DFT results

Within transition-state theory on r²SCAN+rVV10, the reaction Ru(EtCp)2 → C14H17Ru* + H* (by C-H scission, on the surface's metal atoms; Ru(EtCp)2 = bis(ethylcyclopentadienyl)ruthenium) at a full inhibitor layer of benzaldehyde (bound by benzaldehyde → benzaldehyde*; 2.2 per nm²), less one molecule per cell, on bare TiN(100) surface (1.78 nm² cell, gas at 10 Pa) (remark: not checked against measurements; a higher saddle may lie on the way; no saddle was found; the products lie above the transition state; with estimated vibrations) is found to have a log10 of the reaction probability per collision (250 °C) of 0.0.